{"compound": "Bi7CoSb24S48", "space_group": "P1", "method": "r2SCAN+rVV10", "crystal density [g/cm^3]": 4.99, "signed distance to the hull of all other phases (positive above) [meV per atom]": 42, "crystal binding energy relative to isolated atoms [eV atom⁻¹]": 3.28}
{"compound": "rock-salt HfN", "space_group": "Fm-3m", "method": "r2SCAN+rVV10", "crystal density [g/cm^3]": 13.89, "crystal binding energy relative to isolated atoms [eV atom⁻¹]": 7.71, "density of states at the Fermi level [per eV per atom]": 0.295, "expt.": "density = 13.8 g/cm³ (cubic, 298 K), cohesive energy = 371 kcal/mol"}
{"compound": "orthorhombic dititanium nitride(023)", "space_group": "Cmcm", "method": "DFT (r2SCAN)", "vacuum work function [eV]": 3.75}
{"compound": "NbMnB3", "space_group": "Cmcm", "system": "(010) surface", "method": "DFT (r2SCAN)", "remark": "on (010), O next to Mn, H to B and Mn", "r2SCAN H₂O(g) dissociative chemisorption barrier [eV]": 0.26, "kinetic barrier to dissociation of surface-bound H₂O with the r2SCAN meta-GGA [eV]": 0.77, "H₂O dissociation TS energy (r2SCAN) [eV]": 0.264}
{"compound": "NiAgSn2", "space_group": "P-3m1", "system": "(10-10) surface, no spin", "method": "DFT (r2SCAN)", "vacuum work function [eV]": 4.38}
{"compound": "orthorhombic Ag₂PbS₃", "space_group": "Cmc2₁", "method": "DFT (r2SCAN)", "B0 [GPa]": 51}
{"compound": "tetragonal LaPdIn₅", "space_group": "P4/mmm", "method": "r2SCAN+rVV10", "ΔHf [eV atom⁻¹]": -0.57}
{"compound": "rhombohedral Li₈As₂Se", "space_group": "R3̄m", "method": "r2SCAN+rVV10", "B0 [GPa]": 37}
{"compound": "monoclinic Lu₁₂Y₁₁MoO₂₆(O₂)₁₁(110)", "space_group": "Cm", "method": "DFT (r2SCAN)", "remark": "may be polar", "surface energy γ [J/m2]": 1.01}
{"compound": "ZrPd", "space_group": "Cmcm", "method": "DFT (r2SCAN)", "crystal density [g/cm^3]": 8.62, "signed distance to the hull of all other phases (positive above) [meV per atom]": -20, "crystal binding energy relative to isolated atoms [eV atom⁻¹]": 5.57, "density of states at the Fermi level [per eV per atom]": 0.51}
{"compound": "orthorhombic Sc₂SiS", "space_group": "Cmcm", "method": "DFT (r2SCAN)", "average volume per atom [Å^3/atom]": 17.9}
{"compound": "cubic thallium fluoride", "space_group": "Pm3̄m", "method": "hybrid DFT (HSE06)", "calculated minimum direct energy gap [eV]": 2.72}